Formula  Symmetry  Method  Mean imaginary part of the interband dielectric function from 800 to 2500 nm
BaSrPdSi3  Fmmm  DFT-r2SCAN  19